DFT results

- PbPtRb (space group C2/m): DFT (r2SCAN) DOS at EF with SOC 0.32 per eV per atom
- Ir₁₅Fe₄Mn (space group P4/mmm): DFT (r2SCAN) DOS at EF with SOC 0.84 per eV per atom, atomization energy per atom with SOC 6.00 eV/atom
- AuYBaSi₃ (space group Fmmm): DFT (r2SCAN) DOS at EF with SOC 0.49 per eV per atom
- Hf5ZrC4 (space group C2/m): DFT (r2SCAN) DOS at EF with SOC 0.59 per eV per atom, atomization energy per atom with SOC 7.46 eV/atom
- Sn₂In₃Sr₂ (space group C2/m): DFT (r2SCAN) DOS at EF with SOC 0.47 per eV per atom
- Ru₃Ta (space group R-3m): DFT (r2SCAN) DOS at EF with SOC 1.10 per eV per atom, atomization energy per atom with SOC 6.66 eV/atom
- GaZn₄Au₅ (space group P4/mmm): DFT (r2SCAN) DOS at EF with SOC 0.23 per eV per atom
- BiMg₂Sc (space group P4/mmm): DFT (r2SCAN) DOS at EF with SOC 0.69 per eV per atom